DFT results

Crystal & Space group & System & Functional & Remark & Surface energy [J/m2] \\
\hline
SrCuBiS$_{3}$ & P2$_{1}$/m, no. 11 & (0 1 0) slab, 3.9 Å film & SevenNet-l3i5 (machine-learned potential) & - & 0.37 \\
ordered Ba$_{0.75}$Sr$_{0.25}$ & P$\bar{6}$m2, no. 187 & (11$\bar{2}$0) slab, 6.4 Å film & hybrid DFT (HSE06) & doubtful: it includes the strain energy of another functional's geometry & 0.32 \\
Pd2Cu7 & P-31m & (11-20) surface, 4.5 Å film & BEEF-vdW & doubtful: it includes the strain energy of another functional's geometry & 1.41 \\
TiNi$_{2}$Cu & Pmmn, no. 59 & (0 0 1) slab, 8.7 Å film & DFT (PBEsol) & - & 2.28 \\
MgCuSb & P6$_{3}$mc, no. 186 & (10$\bar{1}$0) slab, 3.7 Å film & DFT (PBEsol) & - & 0.88 \\
Ni$_{4}$CuAl$_{5}$ & P4/mmm, no. 123 & (1 1 0) slab, 8.2 Å film & DFT (r2SCAN) & - & 1.63 \\
Y4HfN5 & I4/m & (110) surface, 16.0 Å film & PET-OMAD-S (machine-learned potential) & - & 1.75 \\
Ba5Ag & P4/mmm & (110) surface, 8.8 Å film & MACE-MPA-0 (machine-learned potential) & - & 0.28 \\
Hf$_{3}$Ru$_{2}$Ni & P4/mmm, no. 123 & (1 1 0) slab, 11.3 Å film & optPBE-vdW & doubtful: it includes the strain energy of another functional's geometry & 2.05 \\
NiCu$_{8}$ & I4/mmm, no. 139 & (0 0 1) slab, 7.1 Å film & DFT (PBEsol) & - & 1.95 \\
Cd2SnSiP4 & I-4 & (100) surface, 8.6 Å film & MS1 & doubtful: it includes the strain energy of another functional's geometry & 0.84 \\
YNi$_{4}$As$_{2}$ & P4$_{2}$/mnm, no. 136 & (0 0 1) slab, 9.3 Å film & DFT (r2SCAN) & - & 1.66 \\